Computed values

r²SCAN gives CaN₂Si (No. 64) a mean atoms-in-molecules (AIM) charge on Ca of 1.54 e, a mean atoms-in-molecules (AIM) charge on Si of 3.15 e and a mean atoms-in-molecules (AIM) charge on N of -2.35 e.